When CdHf (space group P4/nmm, no. 129) (r2SCAN structure) is calculated with LAK, the ρλ along the a axis at constant λ is 15.7 ×10⁻¹⁶ Ω m², the c-axis ρ₀λ figure of merit in the constant-mean-free-path approximation is 21.0 ×10⁻¹⁶ Ω m² and the ρ×λ figure of merit (constant mean free path, from the isotropic average of the conductivity tensor) is 17.1 ×10⁻¹⁶ Ω m².

We ran LAK on NbIr (space group P4/mmm) (remark: not checked against measurements; the lattice has imaginary phonons at 295 K in one or more functionals) and found that its ρλ along the a axis at constant λ is 5.79 ×10⁻¹⁶ Ω m², its c-axis ρ₀λ figure of merit in the constant-mean-free-path approximation is 6.38 ×10⁻¹⁶ Ω m² and its orientation-averaged ρ₀λ figure of merit in the constant-mean-free-path approximation is 5.97 ×10⁻¹⁶ Ω m².

When CrSi2-type TaGe2 (r2SCAN structure) is calculated with LAK, the ρλ along the a axis at constant λ is 16.3 ×10⁻¹⁶ Ω m², the c-axis ρ₀λ figure of merit in the constant-mean-free-path approximation is 20.5 ×10⁻¹⁶ Ω m² and the ρ×λ figure of merit (constant mean free path, from the isotropic average of the conductivity tensor) is 17.4 ×10⁻¹⁶ Ω m².

We ran LAK on Ca2LiSi3 (space group Pnnm, no. 58) (r2SCAN structure, axes c < a < b) and found that its ρλ along the a axis at constant λ is 69.8 ×10⁻¹⁶ Ω m², its ρλ along the b axis at constant λ is 798 ×10⁻¹⁶ Ω m², its c-axis ρ₀λ figure of merit in the constant-mean-free-path approximation is 18.8 ×10⁻¹⁶ Ω m² and its ρ×λ figure of merit (constant mean free path, from the isotropic average of the conductivity tensor) is 43.6 ×10⁻¹⁶ Ω m².

We ran r²SCAN on BiPb3Pt (space group P42/mnm, no. 136) (r2SCAN structure) (remark: without dispersion, so weakly bound layers or chains may lie too far apart) and found that its ρλ along the a axis at constant λ is 29.2 ×10⁻¹⁶ Ω m², its c-axis ρ₀λ figure of merit in the constant-mean-free-path approximation is 14.9 ×10⁻¹⁶ Ω m² and its ρ×λ figure of merit (constant mean free path, from the isotropic average of the conductivity tensor) is 22.1 ×10⁻¹⁶ Ω m².

When TiP-type HfAs (space group P63/mmc, no. 194) (r2SCAN structure) is calculated with r2SCAN+SOC, the ρλ along the a axis at constant λ is 29.5 ×10⁻¹⁶ Ω m², the c-axis ρ₀λ figure of merit in the constant-mean-free-path approximation is 48.0 ×10⁻¹⁶ Ω m² and the ρ×λ figure of merit (constant mean free path, from the isotropic average of the conductivity tensor) is 33.9 ×10⁻¹⁶ Ω m².

We ran r2SCAN+SOC on Ga4NiLu (space group Cmcm, no. 63) (r2SCAN structure, axes a < c < b) and found that its ρλ along the a axis at constant λ is 11.9 ×10⁻¹⁶ Ω m², its ρλ along the b axis at constant λ is 26.3 ×10⁻¹⁶ Ω m², its c-axis ρ₀λ figure of merit in the constant-mean-free-path approximation is 14.9 ×10⁻¹⁶ Ω m² and its ρ×λ figure of merit (constant mean free path, from the isotropic average of the conductivity tensor) is 15.8 ×10⁻¹⁶ Ω m².

When In4Rh2Hf5 (space group Pbam, no. 55) (r2SCAN structure, axes c < a < b) is calculated with r2SCAN+SOC, the ρλ along the a axis at constant λ is 81.2 ×10⁻¹⁶ Ω m², the ρλ along the b axis at constant λ is 225 ×10⁻¹⁶ Ω m², the c-axis ρ₀λ figure of merit in the constant-mean-free-path approximation is 15.1 ×10⁻¹⁶ Ω m² and the ρ×λ figure of merit (constant mean free path, from the isotropic average of the conductivity tensor) is 36.1 ×10⁻¹⁶ Ω m².

When BaCu2Sb2 (space group P4/nmm) (r2SCAN structure) is calculated with r2SCAN+SOC, the ρλ along the a axis at constant λ is 15.4 ×10⁻¹⁶ Ω m², the c-axis ρ₀λ figure of merit in the constant-mean-free-path approximation is 72.0 ×10⁻¹⁶ Ω m² and the ρ×λ figure of merit (constant mean free path, from the isotropic average of the conductivity tensor) is 20.8 ×10⁻¹⁶ Ω m².

We ran r²SCAN on NaCl-type SnAs (r2SCAN structure) and found that its ρ₀λ product (constant mean free path approximation) is 9.63 ×10⁻¹⁶ Ω m².

When Ir2BaSi2 (space group P21/c, no. 14) (r2SCAN structure, axes b < c < a) is calculated with r2SCAN+SOC, the ρ×λ figure of merit (constant mean free path, from the isotropic average of the conductivity tensor) is 40.0 ×10⁻¹⁶ Ω m².

We ran r²SCAN on TaRhGe (space group Pnma) (r2SCAN structure, axes b < a < c) and found that its ρλ along the a axis at constant λ is 65.4 ×10⁻¹⁶ Ω m², its ρλ along the b axis at constant λ is 54.6 ×10⁻¹⁶ Ω m², its c-axis ρ₀λ figure of merit in the constant-mean-free-path approximation is 75.2 ×10⁻¹⁶ Ω m² and its ρ×λ figure of merit (constant mean free path, from the isotropic average of the conductivity tensor) is 64.0 ×10⁻¹⁶ Ω m².

When NiLuGe3 (space group Cmmm, no. 65) (r2SCAN structure, axes c < a < b) is calculated with LAK, the ρλ along the a axis at constant λ is 15.4 ×10⁻¹⁶ Ω m², the ρλ along the b axis at constant λ is 56.7 ×10⁻¹⁶ Ω m², the c-axis ρ₀λ figure of merit in the constant-mean-free-path approximation is 16.3 ×10⁻¹⁶ Ω m² and the ρ×λ figure of merit (constant mean free path, from the isotropic average of the conductivity tensor) is 20.9 ×10⁻¹⁶ Ω m².

When Lu5Ni2In4 (space group Pbam) (r2SCAN structure, axes c < a < b) is calculated with HSE, the ρλ along the a axis at constant λ is 24.8 ×10⁻¹⁶ Ω m², the ρλ along the b axis at constant λ is 47.6 ×10⁻¹⁶ Ω m², the c-axis ρ₀λ figure of merit in the constant-mean-free-path approximation is 12.2 ×10⁻¹⁶ Ω m² and the ρ×λ figure of merit (constant mean free path, from the isotropic average of the conductivity tensor) is 20.9 ×10⁻¹⁶ Ω m².

When Rh3V (space group Pm-3m, no. 221) is calculated with RPBE (remark: not checked against measurements), the ρ₀λ product (constant mean free path approximation) is 9.33 ×10⁻¹⁶ Ω m².

We ran GGA-PBEsol on ZrBi (space group Cmcm) (r2SCAN structure, axes a < b < c) and found that its ρλ along the a axis at constant λ is 31.2 ×10⁻¹⁶ Ω m², its ρλ along the b axis at constant λ is 37.0 ×10⁻¹⁶ Ω m², its c-axis ρ₀λ figure of merit in the constant-mean-free-path approximation is 24.8 ×10⁻¹⁶ Ω m² and its ρ×λ figure of merit (constant mean free path, from the isotropic average of the conductivity tensor) is 30.2 ×10⁻¹⁶ Ω m².

We ran GGA-PBEsol on Co6ZrGe6 (space group P6/mmm, no. 191) (r2SCAN structure) and found that its ρλ along the a axis at constant λ is 33.1 ×10⁻¹⁶ Ω m², its c-axis ρ₀λ figure of merit in the constant-mean-free-path approximation is 7.68 ×10⁻¹⁶ Ω m² and its ρ×λ figure of merit (constant mean free path, from the isotropic average of the conductivity tensor) is 15.7 ×10⁻¹⁶ Ω m².

When r-Al2Ti (r2SCAN structure) is calculated with r²SCAN, the ρλ along the a axis at constant λ is 17.2 ×10⁻¹⁶ Ω m², the c-axis ρ₀λ figure of merit in the constant-mean-free-path approximation is 35.6 ×10⁻¹⁶ Ω m² and the ρ×λ figure of merit (constant mean free path, from the isotropic average of the conductivity tensor) is 20.8 ×10⁻¹⁶ Ω m².

When AlNi2Lu2 (space group Immm, no. 71) (r2SCAN structure, axes a < b < c) is calculated with LAK, the ρλ along the a axis at constant λ is 9.10 ×10⁻¹⁶ Ω m², the ρλ along the b axis at constant λ is 29.5 ×10⁻¹⁶ Ω m², the c-axis ρ₀λ figure of merit in the constant-mean-free-path approximation is 13.1 ×10⁻¹⁶ Ω m² and the ρ×λ figure of merit (constant mean free path, from the isotropic average of the conductivity tensor) is 13.6 ×10⁻¹⁶ Ω m².

When MgBaSi (space group P4/nmm, no. 129) (r2SCAN structure) is calculated with r2SCAN+SOC (remark: its Fermi surface is small, so slight doping could change this greatly), the ρλ along the a axis at constant λ is 129 ×10⁻¹⁶ Ω m², the c-axis ρ₀λ figure of merit in the constant-mean-free-path approximation is 275 ×10⁻¹⁶ Ω m² and the ρ×λ figure of merit (constant mean free path, from the isotropic average of the conductivity tensor) is 156 ×10⁻¹⁶ Ω m².

When MnP-type PdSi (space group Pnma, no. 62) is calculated with TASK (remark: not checked against measurements), the ρλ along the a axis at constant λ is 10.6 ×10⁻¹⁶ Ω m², the ρλ along the b axis at constant λ is 15.2 ×10⁻¹⁶ Ω m², the c-axis ρ₀λ figure of merit in the constant-mean-free-path approximation is 16.4 ×10⁻¹⁶ Ω m² and the orientation-averaged ρ₀λ figure of merit in the constant-mean-free-path approximation is 13.6 ×10⁻¹⁶ Ω m².

When RhSc3C4 (space group C2/m, no. 12) (r2SCAN structure, axes c < a < b) is calculated with r2SCAN+SOC, the ρ×λ figure of merit (constant mean free path, from the isotropic average of the conductivity tensor) is 41.3 ×10⁻¹⁶ Ω m².

We ran r²SCAN on Rh5Si3 (space group Pbam, no. 55) (r2SCAN structure, axes c < a < b) and found that its ρλ along the a axis at constant λ is 16.5 ×10⁻¹⁶ Ω m², its ρλ along the b axis at constant λ is 27.6 ×10⁻¹⁶ Ω m², its c-axis ρ₀λ figure of merit in the constant-mean-free-path approximation is 15.9 ×10⁻¹⁶ Ω m² and its ρ×λ figure of merit (constant mean free path, from the isotropic average of the conductivity tensor) is 18.8 ×10⁻¹⁶ Ω m².

When mitrofanovite Pt3Te4 (space group R-3m) (r2SCAN structure) is calculated with r²SCAN (remark: without dispersion, so weakly bound layers or chains may lie too far apart), the ρλ along the a axis at constant λ is 17.0 ×10⁻¹⁶ Ω m², the c-axis ρ₀λ figure of merit in the constant-mean-free-path approximation is 47.1 ×10⁻¹⁶ Ω m² and the ρ×λ figure of merit (constant mean free path, from the isotropic average of the conductivity tensor) is 21.6 ×10⁻¹⁶ Ω m².

We ran GGA-PBEsol on Re3N (space group P-6m2, no. 187) (remark: not checked against measurements) and found that its ρλ along the a axis at constant λ is 10.3 ×10⁻¹⁶ Ω m², its c-axis ρ₀λ figure of merit in the constant-mean-free-path approximation is 6.10 ×10⁻¹⁶ Ω m² and its orientation-averaged ρ₀λ figure of merit in the constant-mean-free-path approximation is 8.36 ×10⁻¹⁶ Ω m².

When Ta3AlC2 (space group P63/mmc) is calculated with GGA-PBEsol (remark: not checked against measurements), the ρλ along the a axis at constant λ is 64.2 ×10⁻¹⁶ Ω m², the c-axis ρ₀λ figure of merit in the constant-mean-free-path approximation is 83.3 ×10⁻¹⁶ Ω m² and the orientation-averaged ρ₀λ figure of merit in the constant-mean-free-path approximation is 69.5 ×10⁻¹⁶ Ω m².

When Rh3YSi2 (space group Imma, no. 74) (r2SCAN structure, axes c < a < b) is calculated with GGA-PBEsol, the ρλ along the a axis at constant λ is 20.4 ×10⁻¹⁶ Ω m², the ρλ along the b axis at constant λ is 59.7 ×10⁻¹⁶ Ω m², the c-axis ρ₀λ figure of merit in the constant-mean-free-path approximation is 59.1 ×10⁻¹⁶ Ω m² and the ρ×λ figure of merit (constant mean free path, from the isotropic average of the conductivity tensor) is 36.3 ×10⁻¹⁶ Ω m².

We ran RPBE on InPdLi2 (space group F-43m, no. 216) (remark: not checked against measurements) and found that its ρ₀λ product (constant mean free path approximation) is 9.48 ×10⁻¹⁶ Ω m².

We ran r²SCAN on Ni2HfSi2 (space group I4/mmm, no. 139) (r2SCAN structure) and found that its ρλ along the a axis at constant λ is 11.9 ×10⁻¹⁶ Ω m², its c-axis ρ₀λ figure of merit in the constant-mean-free-path approximation is 7.15 ×10⁻¹⁶ Ω m² and its ρ×λ figure of merit (constant mean free path, from the isotropic average of the conductivity tensor) is 9.73 ×10⁻¹⁶ Ω m².

We ran GGA-PBEsol on Li2BaMg2Ge2 (space group R-3m) (r2SCAN structure) and found that its ρλ along the a axis at constant λ is 87.4 ×10⁻¹⁶ Ω m², its c-axis ρ₀λ figure of merit in the constant-mean-free-path approximation is 95.4 ×10⁻¹⁶ Ω m² and its ρ×λ figure of merit (constant mean free path, from the isotropic average of the conductivity tensor) is 89.9 ×10⁻¹⁶ Ω m².

We ran r²SCAN on BaPd2As2 (space group P4/mmm) (r2SCAN structure) and found that its ρλ along the a axis at constant λ is 19.0 ×10⁻¹⁶ Ω m², its c-axis ρ₀λ figure of merit in the constant-mean-free-path approximation is 35.0 ×10⁻¹⁶ Ω m² and its ρ×λ figure of merit (constant mean free path, from the isotropic average of the conductivity tensor) is 22.4 ×10⁻¹⁶ Ω m².

We ran r2SCAN+SOC on Ir2Si (space group Pnma) (r2SCAN structure, axes b < a < c) and found that its ρλ along the a axis at constant λ is 17.5 ×10⁻¹⁶ Ω m², its ρλ along the b axis at constant λ is 15.6 ×10⁻¹⁶ Ω m², its c-axis ρ₀λ figure of merit in the constant-mean-free-path approximation is 30.8 ×10⁻¹⁶ Ω m² and its ρ×λ figure of merit (constant mean free path, from the isotropic average of the conductivity tensor) is 19.5 ×10⁻¹⁶ Ω m².